1. K2AgSbCl6 (space group No. 225): DFT-PBEsol calculated band gap 1.05 eV
2. NiTeSe (space group P3m1): PW91 calculated band gap 0.00 eV
3. MgZn5O6 (space group No. 146), pressure: 2 GPa: HSE06@PBE calculated band gap 2.92 eV
4. Sr2NbTiO6 (space group No. 123), -1.5% isotropic strain within the (001) plane: DFT-PBEsol calculated band gap 0.00 eV
5. ordered Ge0.1Si0.9 (space group No. 160): DFT-PBE calculated band gap 0.56 eV
6. YCI, sheet, +0.75% uniaxial strain along a shortest lattice vector: DFT (LDA) calculated band gap 0.00 eV
7. SrMgF4 (space group P4/mmm): HSE06@PBE calculated band gap 7.79 eV
8. W2MoSi6 (space group No. 21), +0.5% isotropic strain within the (001) plane: r2SCAN+rVV10 calculated band gap 0.00 eV
9. B3 MgO: GW (G0W0 from PBEsol) calculated band gap 5.79 eV [experimental value: MgO (cubic, Fm-3m): band gap 7.5 eV]
10. ordered Sn0.5Si0.5O2 (space group No. 65), -2% isotropic strain within the (001) plane: HSE06@PBE calculated band gap 4.40 eV
11. ZnAl2O4 spinel (space group Fd-3m), +3% biaxial strain in the (001) plane: HSE06@PBE calculated band gap 5.43 eV
12. B2NP (space group P-4m2): DFT (LDA) calculated band gap 0.35 eV
13. HfSiC2 (space group P3m1), +2% uniaxial strain along [0001], other dimensions held: HSE06@PBE calculated band gap 1.80 eV
14. InAl3P2As2 (space group Pmm2): DFT-PBE calculated band gap 1.20 eV
15. LuScSi2O7 (space group No. 5), +0.8% isotropic strain within the (010) plane: DFT-PBEsol calculated band gap 4.75 eV
16. In3GaSe6 (space group R3): PBE+D3(BJ) calculated band gap 0.00 eV
17. GeSi2O6 (space group No. 5), +1% isotropic strain within the (010) plane: HSE06@PBE calculated band gap 6.25 eV
18. CuCNO (space group No. 160): B3LYP calculated band gap 3.59 eV
19. ordered Mg0.125Zn0.875Se (space group No. 6): HSE06@PBE calculated band gap 2.49 eV
20. TaN (space group No. 109), +1% isotropic strain within the (001) plane: rev-vdW-DF2 calculated band gap 0.66 eV [experimental value: unstrained TaN (ε, hexagonal B35): band gap 0 eV (a metal, no gap)]
21. ordered In0.5Al0.5P0.5Sb0.5 (space group No. 160): DFT-HSE06 calculated band gap 0.69 eV
22. wurtzite SiC, initially wurtzite: PBE0+D3(BJ)-ATM calculated band gap 3.89 eV [experimental value: band gap 3.2 eV (2H)]
23. Mg3Cd4SeTe6 (space group No. 8), -1% isotropic strain within the (001) plane: HSE06@PBE calculated band gap 2.01 eV
24. ordered Ga0.375Al0.625As (space group No. 156), -1.2% isotropic strain within the (11-20) plane: DFT-r2SCAN calculated band gap 1.22 eV
25. marcasite-type OsP2: PBEsol0 calculated band gap 2.17 eV [experimental value: optical gap 1.2 eV (ceramic, 298 K, approximate, sintered sample, diffuse reflectance)]
26. ordered SrHf0.5Zr0.5O3 (space group No. 123): HSEsol calculated band gap 4.90 eV
27. K3Ta2NbS9 (space group No. 123): DFT-HSE06 calculated band gap 0.00 eV
28. ordered SnS1.5Se0.5 (space group No. 8): HSE06+D3(BJ) calculated band gap 1.30 eV
29. GeTiO4 (space group No. 31): DFT (LDA) calculated band gap 1.60 eV
30. MgPb3S2Se2 (space group No. 8): DFT-PBEsol calculated band gap 0.50 eV
31. ordered Ga3.5Al0.5NAs3 (space group No. 146): DFT-PBE calculated band gap 0.00 eV
32. RbAu (space group No. 221): DFT-PBE calculated band gap 0.42 eV